First-principles data

r²SCAN+rVV10 predicts that Hf(NMe2)4 adsorbed on Ir(111), with a quarter layer of O in fcc hollows (2×2) (coverage 0.98 per nm², intact) has a shortest bond from adsorbate Hf to surface Ir of 2.79 Å, a shortest bond from adsorbate Hf to surface O of 2.20 Å, a shortest bond from adsorbate N to surface Ir of 2.18 Å, a largest change in d(Hf–N) from the free to the adsorbed molecule of 0.350 Å and a largest change in d(C–N) from the free to the adsorbed molecule of 0.031 Å.